{"formula": "Hf₂PtPd intermetallic", "sg": "Cmmm", "xc": "vdW-DF-cx", "density of states N(E) averaged over approximately EF ± 0.2 eV [states/eV per atom]": 0.897, "avg. Fermi velocity vF [10⁵ m/s]": 5.258}
{"formula": "ordered ZrS₀.₅Se₁.₅", "sg": "P1̄", "xc": "r²SCAN+rVV10", "remark": "doubtful", "conduction-band effective mass [mₑ]": 0.46}
{"formula": "Mo₂W₂Se₇S", "sg": "Cm", "case": "ε_[001] = -0.5%, uniaxial", "xc": "r²SCAN+D3(BJ)", "calculated energy gap [eV]": 0.96}
{"formula": "Pt₂AsTe", "sg": "P6̄m2", "xc": "PBEsol", "remark": "doubtful: the cell is unstable against strain in DFT", "elastic tensor component C11 [GPa]": 164.6, "elastic tensor component C12 [GPa]": 139.1, "elastic tensor component C13 [GPa]": 125.1, "elastic tensor component C33 [GPa]": 224.2, "elastic tensor component C44 [GPa]": -21.41}
{"formula": "In₂Al₂AsP₃", "sg": "P3m1", "xc": "PBEsol+SOC", "enthalpy of formation [eV/atom]": -0.34}
{"formula": "iron platinum antimonide FePt₂Sb", "sg": "I4/mmm", "xc": "r²SCAN", "enthalpy of formation [eV/atom]": -0.09}
{"formula": "Nb₃Mo intermetallic", "sg": "Immm", "xc": "HSE03", "volume per atom [Å³ per atom]": 17.2}
{"formula": "scandium indium gallium oxide Sc₂InGaO₆", "sg": "P3̄m1", "xc": "MACE-MPA-0+D3(BJ) (machine-learned potential)", "isotropic shear modulus μ (Hill approximation) [GPa]": 44.20, "E_VRH [GPa]": 121.1, "elastic tensor component C11 [GPa]": 230.3, "elastic tensor component C12 [GPa]": 188.2, "elastic tensor component C13 [GPa]": 81.11, "elastic tensor component C33 [GPa]": 245.6}
{"formula": "Al₃Tl₂P₃S₃", "sg": "Pm", "xc": "r²SCAN", "enthalpy of formation [eV/atom]": -0.56}
{"formula": "Zr2CoGe", "sg": "P21/m", "xc": "PBEsol", "volume per atom [Å³ per atom]": 17.3}
{"formula": "MgLiCuSnS₄", "sg": "I4̄", "xc": "PBEsol", "polycrystalline longitudinal elastic wave velocity vl [km/s]": 4.892, "aggregate shear-wave velocity VS [km/s]": 2.458, "ΘD (elastic) [K]": 297.7}
{"formula": "Pt₂Cd intermetallic", "sg": "P3̄m1", "xc": "WC", "density of states N(E) averaged over approximately EF ± 0.2 eV [states/eV per atom]": 0.547, "avg. Fermi velocity vF [10⁵ m/s]": 6.060}
{"formula": "Ga₃PAs₂", "sg": "Imm2", "xc": "r²SCAN", "enthalpy of formation [eV/atom]": -0.48}
{"formula": "cesium potassium silver fluoride Cs₂KAgF₆", "sg": "Fm3̄m", "xc": "HSE06", "remark": "doubtful: a missing or small moment may come from starting with too little spin, or none", "calculated energy gap [eV]": 0.00}
{"formula": "GeV₃C₃Sn", "sg": "Amm2", "xc": "HSE06", "lowest optical phonon frequency at Γ (imaginary shown as negative) [1/cm]": 55.75}
{"formula": "Mo2STe3", "sg": "P-3m1", "case": "-3% biaxial strain in the (0001) plane, other dimensions held", "xc": "rVV10", "strain-induced change in total energy [meV atom⁻¹]": 24.38, "average in-plane stress (σxx + σyy)/2 (tensile > 0) [GPa]": -5.712}
{"formula": "ruthenium boride RuB", "sg": "P6̄m2", "case": "+1% (101̄0) biaxial strain", "xc": "HSE06", "lowest optical phonon frequency at Γ (imaginary shown as negative) [1/cm]": 525.2}
{"formula": "silver mercury iodide Ag₂HgI₄", "sg": "P4̄2m", "xc": "r²SCAN", "enthalpy of formation [eV/atom]": -0.47}
{"formula": "V₄GeSiN₂", "sg": "P6̄m2", "xc": "PBEsol", "volume per atom [Å³ per atom]": 11.1}
{"formula": "D019 WCo3", "sg": "P63/mmc", "case": "+3% biaxial strain in the (10-10) plane, other dimensions held", "xc": "BEEF-vdW", "density of states N(E) averaged over approximately EF ± 0.2 eV [states/eV per atom]": 0.760, "spin polarization around the Fermi energy [%]": -13.50, "largest atomic spin magnetic moment [μ_B]": 0.495, "strain-induced change in total energy [meV atom⁻¹]": 37.88, "average in-plane stress (σxx + σyy)/2 (tensile > 0) [GPa]": 16.12}
{"formula": "CdYAsSe", "sg": "R3m", "xc": "PET-OMat-S (machine-learned potential)", "volume per atom [Å³ per atom]": 32.3}
{"formula": "lutetium chromium gold carbide Lu₂CrAuC", "sg": "P4/mmm", "case": "under 4 GPa pressure", "xc": "r²SCAN+SOC", "magnetic moment [Bohr magnetons per atom]": 0.50}
{"formula": "rock-salt ScS", "sg": "Fm-3m", "case": "-2.25% uniaxial strain along [001]", "xc": "optB86b-vdW", "remark": "without LO-TO splitting", "top zone-centre optical mode [1/cm]": 368}
{"formula": "Co₂AlGa₂ intermetallic", "sg": "P3̄m1", "xc": "HSE06", "density of states N(E) averaged over approximately EF ± 0.2 eV [states/eV per atom]": 0.552, "isotropic shear modulus μ (Hill approximation) [GPa]": 74.15, "E_VRH [GPa]": 192.2, "elastic tensor component C11 [GPa]": 260.4, "elastic tensor component C12 [GPa]": 113.0, "elastic tensor component C13 [GPa]": 82.91}